a-SiO<sub>2</sub> carrying 1.4 free OH nm⁻², ligand transfer O* + CCl4 → O-CCl3* + Cl*, which hands Cl to a top Si atom (originally bonded to 4 O), surface unit cell of 1.45 nm²; r2SCAN+rVV10 (remark: one patch of a glass that a learned potential made; the saddle may be that of another motion; the site is in a strained three-membered ring; the surface is metastable, as it has a lower form); r(Cl-Si) at the TS, bond formed 2.18 Å; r(C-O) at the TS, bond formed 2.98 Å; C-Cl separation at the saddle point (bond broken in the reaction) 3.46 Å; lower bound on the imaginary frequency of the transition state 41 cm^-1